When B1 cadmium telluride is calculated with DFT-PBEsol, the energy of formation is -0.26 eV/atom. Measurements on CdTe (zincblende, F-43m) find a formation enthalpy of -100 kJ/mol.
When Na3Li2Cl5 (C2/m) is calculated with PET-OMat-S (machine-learned potential), the energy of formation is -1.94 eV/atom.
We ran SCAN on rutile-type chromium dioxide (remark: doubtful: it includes the strain energy of another functional's geometry) and found that its energy of formation is -2.28 eV/atom. In experiments on it, the formation enthalpy is -143 kcal/mol.
We ran PET-OMAD-S (machine-learned potential) on Cs2PbSnI6 (P4/mmm) and found that its energy of formation is -1.10 eV/atom.
When Li2LaAl (Fm-3m) is calculated with DFT-PBE, the energy of formation is -0.19 eV/atom.
When EuIr2C2 (Fddd) is calculated with PBE+U, the energy of formation is 0.17 eV/atom.
When TiAu2 (I4/mmm) is calculated with LAK (remark: doubtful: it includes the strain energy of another functional's geometry), the energy of formation is -0.31 eV/atom.
When FeAuNi2 (R-3m) is calculated with SevenNet-0 (machine-learned potential), the energy of formation is 0.17 eV/atom.
We ran DFT-PBEsol on ErCuSn (F-43m) and found that its energy of formation is -0.57 eV/atom.
We ran SevenNet-l3i5+D3(BJ) (machine-learned potential) on ruthenium diselenide (RuSe2) (Pnnm) and found that its energy of formation is -0.44 eV/atom. As measured, RuSe2 (Pa-3) has a formation enthalpy of -170.55 kJ/mol.
When NbMoSSe3 (P3m1) is calculated with PBE+D3(BJ), the energy of formation is -0.85 eV/atom.
We ran DFT (LDA) on La2RuAlO6 (P4/mmm) (remark: doubtful: it includes the strain energy of another functional's geometry) and found that its energy of formation is -3.06 eV/atom.